Simulation summary

At the DFT-HSE06 level, Ga4TeSe3 [P3m1] (remark: doubtful: it includes the strain energy of another functional's geometry) shows a relative energy taking the P3̄m1 atomic ordering with 17% unlike-species pairs as zero of -0.238 meV per atom.